When VCrPt2 [P4/mmm] is calculated with PBEsol, the average volume per atom is 13.7 A^3/atom.
We ran PBE on Li2MnTeO6 [P-31c] and found that its maximum magnetic moment on an individual atom is 2.36 μ_B, its volume magnetization μ_0M is 0.00 T and its energy of the lowest non-ferromagnetic order relative to the ferromagnetic state is -12 meV per magnetic atom.
When PdCr2O6 [P4_2/mnm] is calculated with PBE, the crystal density is 5.66 g/cc, the decomposition energy (negative if stable) is 90 meV per atom, the cohesive energy is 4.80 eV atom⁻¹ and the total density of states (TDOS) at E_F is 0.12 per eV per atom.
We ran r2SCAN+U on Mn7O8 [C2] and found that its ΔE_f is -1.83 eV atom⁻¹.
When Cu(OH)F [Pc] is calculated with PBEsol, the W (frontier d band) is 1.53 eV, the maximum hopping amplitude t_max of the frontier d bands is 0.160 eV, the dimensionality of the strong-hopping network is 2 and the energy spread of the frontier d-orbital levels is 0.00 eV.
We ran HSE06 on SrP3 [C2/m] and found that its net spin moment is 0.00 μB/atom.
When Ba2ZrTiS6 [P6_3mc] is calculated with HSE06, the calculated direct gap E_g^dir is 0.68 eV.
We ran r2SCAN+rVV10 on BiAuTe2 [P6_3/mmc] and found that its net spin moment is 0.00 μB/atom.
When Cs2TlLuF6 [Fm-3m] is calculated with r2SCAN, the average volume per atom is 22.0 A^3/atom.
We ran r2SCAN on LiCu2O2 [C2/m] and found that its net spin moment is 0.00 μB/atom.
We ran r2SCAN on CdS2O7 [P2_1] and found that its crystal density is 3.16 g/cc, its decomposition energy (negative if stable) is 6 meV per atom and its cohesive energy is 4.10 eV atom⁻¹.
When FrIF [P2_1/c] is calculated with r2SCAN+rVV10, the ΔE_f is -1.89 eV atom⁻¹.